First-principles data

At the LDA + Landauer transport level, the Mn-substituted Σ5 (210)[001] STGB (Ni site) of CsCl-type NiAl (GB solute coverage = 5.45 atoms nm⁻²) (remark: the same calculation in r2SCAN missed its lab check on pure metals' clean boundaries; the solute changed the boundary's structure; what a magnetic solute adds depends strongly on the functional; may not be converged) shows an AR_↑ of 1.41 fΩ m² and a spin-down channel area-specific resistance of 2.19 fΩ m².

According to DD-PBE0 on HSE06 geometries, the Mn–As complex (MnGa–AsN) in hexagonal GaN (charge +2, spin 1, about C3v symmetry, nucleus: Ga with 4 N at 1.94 to 1.98 Å, 4.75 Å from the atom with the most spin) has a nuclear quadrupole coupling constant (NQCC) of gallium-69 of 13.4 MHz and a site spin magnetisation (Voronoi-cell integration) of 0.001 electrons.

According to harmonic transition-state theory on RPBE//rev-vdW-DF2, the step Ru(CH$_{2}$CHCHCH$_{2}$)(CO)$_{3}$* + O* → Ru(CH$_{2}$CHCHCH)(CO)$_{3}$* + OH* on Ru(0001) with a preadsorbed O coverage of 10.1 nm⁻² (simulation cell of 1.59 nm² in the surface plane) (remark: a ligand is bound by another atom than usual; may be too fast, as any rise to the separated fragments isn't counted) has a log10 of the forward rate constant in s⁻¹ at 200 °C, per site at unit coverages of 10.9, a log10 of the forward rate constant in s⁻¹ at 300 °C, per site at unit coverages of 11.8 and a log10 of the forward rate constant in s⁻¹ at 400 °C, per site at unit coverages of 12.5.

According to ωB97M-V//r2SCAN+rVV10, the ligand transfer F* + Si(CH3)4 → CH3* + SiF(CH3)3, which hands CH3 to a top Zr atom (originally bonded to 6 F) on a-ZrF$_{4}$ (lateral cell area of 1.39 nm²) (remark: not checked against measurements; one site of one small amorphous model) has an initial-state adsorption energy E$_{ads}$ (negative values indicate binding) of -0.50 eV, an energy change of reaction, separated reactants to products after desorption of 0.78 eV, a ΔE$_{rxn}$ (separated reactants → adsorbed products, before desorption) of -0.20 eV and a desorption energy of the product molecule of 0.98 eV.

According to rev-vdW-DF2, an ordered monolayer of the carboxylic acid C12H24O2 (R-COOH → RCOO* + ½ H2, R = undecyl) on clean Ni(111) (1-molecule cell, 3.85 molecules/nm²) has a number of gauche defects in the tails of 0 per cell, an average number of bonds between adsorbate and surface, N$_{b}$ of 2 per molecule and an average length of the bonds between the molecule's oxygen and surface nickel of 1.94 angstrom.

At the DLPNO-CCSD(T)/CBS//B3LYP-D4 plus ωB97M-V/SMD solvation level, the aqueous cleavage of the Si-O bond of Si(OH)F2-OH by two HF (3 further explicit waters, etchant at 1 mol/L, its parts already together, associative path) (remark: this method missed its lab check) shows a Gibbs energy change ΔG for forming the prereaction complex from the separated reactants at 25 °C of 21.0 kJ mol⁻¹, a Gibbs free energy of the first transition state (Si-F bond formation and 2 H transfers) relative to the separated reactants at 25 °C of 49.9 kJ mol⁻¹, a G$_{rel}$ of the 1st intermediate (adduct, T = 25 °C, referenced to separated reactants) of 16.5 kJ mol⁻¹, a ΔG(IM2) relative to isolated reactants (adduct, T = 25 °C) of 11.0 kJ mol⁻¹, a free energy of the third transition state (Si-O bond breaking) with respect to the isolated reactants at 25 °C of 28.7 kJ mol⁻¹ and a relative Gibbs energy of the post-reaction complex (25 °C, separated reactants as zero) of -13.1 kJ mol⁻¹.

At the r2SCAN+rVV10 level, a surface Ta atom (bonded to 10 Ta, and to F and W of the adsorbate; level with the adsorbate-free surface's top heavy atom) beside reacted WF6 (split into F4W (on Ta) and 2 × F (on Ta)) on clean Ta(110) (adsorption density 0.81 nm⁻²) (remark: other products may be lower) shows a Ta-Ta bond length (min) of 2.79 angstrom, a longest Ta–Ta bond length of 3.39 angstrom, a length of the Ta-F bond to the adsorbed species of 2.23 angstrom and a length of the Ta-W bond to the adsorbed species of 2.61 angstrom.

At the TASK level, Si substituting for Ga near the Si$_{3}$N$_{4}$/Al$_{0.25}$Ga$_{0.75}$N interfaces on both polar faces (d = 1.5 Å from interface 2 into Al$_{0.25}$Ga$_{0.75}$N, (000$\bar{1}$) N-face of Al$_{0.25}$Ga$_{0.75}$N abutting Si$_{3}$N$_{4}$, NN: 4 N) (remark: one site in one model; shallow levels aren't counted) shows a stable charge state across the Al$_{0.25}$Ga$_{0.75}$N band gap of 1 e.